First-principles data

We ran r2SCAN+U on MnInO3 (P-1) and found that its Curie Weiss temperature is -30 K.
We ran r2SCAN+U on Ni3MoO4(TeO3)2 (P212121) and found that its Curie Weiss temperature is -12 K.
When CsGd2Ag3Se5 (Cmcm) is calculated with r2SCAN+rVV10, the Curie Weiss temperature is -13 K.
We ran r2SCAN+U on Na2Cu3Ge4O12 (P-1) and found that its Curie Weiss temperature is -68 K.
We ran r2SCAN on YFeO3 (P63cm) and found that its Curie Weiss temperature is -937 K.
When BaCoV2O8 (P-3) is calculated with r2SCAN+U, the Curie Weiss temperature is 2.7 K.
When Ti2AuIn (P4/mmm) is calculated with r2SCAN, the Curie Weiss temperature is 388 K.
We ran r2SCAN on YCr3O9 (P1) and found that its Curie Weiss temperature is -216 K.